DFT results

We ran HSE06 on cubic aluminum nitride (AlN) [Pm-3n, #223] and found that its theoretical band gap is 3.95 eV. When AlN (phase not stated) is measured, the band gap is 6.2 eV (extrapolated to 0 K, Varshni fit).
When rhombohedral P3O6F3 [R3m, #160] is calculated with r2SCAN+rVV10, the theoretical band gap is 6.34 eV.